Simulation summary

Q: What does r2SCAN meta-GGA give for the yttrium palladium antimonide YPd2Sb2 in #129?
A: The V/N is 22 Å3/atom.

Q: What does r2SCAN meta-GGA give for Zn2TiON2 in Cmc21?
A: The elastic stiffness constant C11 is 184 GPa, the elastic stiffness constant C12 is 82.1 GPa, the elastic stiffness constant C13 is 90.7 GPa, the elastic stiffness constant C22 is 196 GPa, the elastic stiffness constant C23 is 111 GPa and the elastic stiffness constant C33 is 257 GPa.